At the DFT-PBEsol level, TiPt4Al (space group Cmmm) (+1% biaxial strain in the (001) plane) shows a V/N of 14.9 Å3/atom.

At the DFT-PBEsol level, Rb2ScAgCl6 (space group Fm-3m) (remark: without LO-TO splitting) shows an ω_max(Γ) of 310 1/cm.

According to DFT-r2SCAN, YNaSe2 (space group P-3m1) has a κ_l,avg (300 K) of 3.519 W m-1 K-1, a lattice contribution to the thermal conductivity normal to the c axis at room temperature of 4.640 W m-1 K-1, a lattice contribution to the c-axis thermal conductivity at room temperature of 1.278 W m-1 K-1 and a κ_l,avg (300 K, no isotope scattering) of 3.570 W m-1 K-1.

According to B3LYP, cinnabar (mercury(II) sulfide) (space group P3221) has a computed direct gap E_g,dir of 2.540 eV. Measurements on HgS (P3221) find a band gap of 2.0 eV (red form).

At the DFT-PBEsol level, ordered RbCl0.5Br0.5 (space group P4/mmm) (on the lattice of Cs2ClBr) (remark: without LO-TO splitting) shows an ω_max(Γ) of 80 1/cm.

According to HSE03, MgSiF6 (space group R-3) has a lowest ω_opt(Γ) (< 0 if imaginary) of 60.84 1/cm.

According to DFT-PBEsol, Pt3Ni2Au (space group P4/mmm) (at 5 GPa) (remark: without LO-TO splitting) has an ω_max(Γ) of 260 1/cm.

According to rVV10, Zr3S2Se3Te (space group P3m1) has a V/N of 25.9 Å3/atom.